r²SCAN with the coupling to phonons gives Sn$_4$Ni$_3$ (space group C2/m) a linear specific heat coefficient at the r2SCAN level of 7.85 mJ/(mol K²).